DFT results

[rev-vdW-DF2//r2SCAN+rVV10] amorphous Si3N4 with 4.3 NH2 and 4.3 NH per nm², reaction [C6H5O]* + Hf(NMe2)4 → NMe2* + [C6H5O]Hf(NMe2)3 (Hf(NMe2)4 = tetrakis(dimethylamido)hafnium) at a full inhibitor layer of phenol (bound by phenol → C6H5O* + H*; 1.7 per nm²), 1.16 nm² cell (remark: not checked against measurements; its edge-sharing tetrahedra may be unusually reactive; one patch of a glass that a learned potential made; the slab has a lower form): reaction energy from the separated reactants to the adsorbed products = -0.77 eV, ΔE, separated reactants → separated products = -0.13 eV
[optB88-vdW//r2SCAN+rVV10] amorphous InGaZnO4 surface bearing 6.9 OH groups per nm², reaction O-H* + MoF6 → O-MoF5* + HF (with that O pulled off the surface in the product's settled form), 1.16 nm² supercell (remark: not checked against measurements; one patch of a glass that a learned potential made; the slab has a lower form): net reaction energy with reactants and products at infinite separation and the surface annealed = -0.91 eV
[r2SCAN+rVV10] rutile SnO2(110), hydroxylated (terminal OH: 4.7 nm⁻², bridging OH: 4.7 nm⁻²), reaction O-H* + HfCl4 → O-HfCl3* + HCl at a full inhibitor layer of (dimethylamino)trimethylsilane (bound by SiMe3(NMe2) + H* → SiC3H9* + C2H7N; 2.3 per nm²), less one molecule per cell,, 1.29 nm² supercell (remark: not checked against measurements; sensitive to the slab's thickness): reaction energy from the separated reactants to the adsorbed products = -1.18 eV, ΔE, separated reactants → separated products = -0.93 eV
[optB88-vdW//r2SCAN+rVV10] amorphous SiO2 surface bearing 4.1 OH groups per nm², reaction Ru(tmm)(CO)3 → Ru(tmm)(CO)2* + CO (Ru(tmm)(CO)3 = tricarbonyl(trimethylenemethane)ruthenium) at a full inhibitor layer of phenol (bound by phenol + OH* → C6H5O* + H2O; 4.1 per nm²), less one molecule per cell,, 1.45 nm² supercell (remark: not checked against measurements; a product has no bond to the surface, and might desorb; one patch of a glass that a learned potential made; the slab has a lower form): reaction energy from the separated reactants to the adsorbed products = 1.31 eV, ΔE, separated reactants → separated products = 1.71 eV
[optB88-vdW//r2SCAN+rVV10] bare Ru(0001), reaction Ru(tmm)(CO)3 → Ru(tmm)(CO)2* + CO* (Ru(tmm)(CO)3 = tricarbonyl(trimethylenemethane)ruthenium) at a full inhibitor layer of butylamine (bound by BuNH2 → C4H10N* + ½ H2; 2.5 per nm²), 1.57 nm² cell (remark: not checked against measurements; the inhibitors move aside, over an unknown barrier): reaction energy from the separated reactants to the adsorbed products = -2.73 eV
[optB88-vdW//r2SCAN+rVV10] AlN(0001), with NH2 on three in four of the top Al atoms and NH3 on the rest, carrying the product of Ru(chd)(CO)3 → Ru(chd)(CO)2* + CO, reaction Ru(chd)(CO)2* + H2 → Ru(chd)(CO)2(H2) (which leaves the surface), 1.00 nm² supercell (remark: not checked against measurements; the gaseous product is hardly bound there; the polar slab has an unscreened field; the surface rearranged as it relaxed): reaction energy from the separated reactants to the adsorbed products = -0.14 eV
[HSE06-D3(BJ)//r2SCAN+rVV10] Si(100)-(2×1), with one H on each dimer atom, carrying the product of Si-H* + MoO2Cl2 → Si-MoO2Cl* + HCl (with one of its O inserted into a bond of the surface), reaction MoOCl(μ-O)* + H2 → MoHO(μ-O)* + HCl, 1.18 nm² supercell (remark: not checked against measurements; a structure isn't fully relaxed; the precursor's own reaction is doubtful): reaction energy from the separated reactants to the adsorbed products = 0.88 eV, ΔE, separated reactants → separated products = 1.43 eV
[r2SCAN+rVV10] clean cobalt (0001) surface, reaction Hf(MeCp)2Me2 → C14H19Hf* + H* (by C-H scission; Hf(MeCp)2Me2 = dimethylbis(methylcyclopentadienyl)hafnium), 1.47 nm² supercell (remark: not checked against measurements): reaction energy with the products still adsorbed and the surface annealed, referenced to the separated reactants = -1.96 eV